DFT results

F_O in the TiN(001)/m-HfO₂(010)/TiN(001) stack with 3.7 excess O per nm² (interface 1, m-HfO₂ side, 7.4 Å from the electrode's surface plane, site bonded to 3 Hf, 9.4×10¹³ /cm²) was studied in r²SCAN (remark: one site in one model; the charge is unsure), where its formal charge state of the defect at the electrode's EF equals 1 e.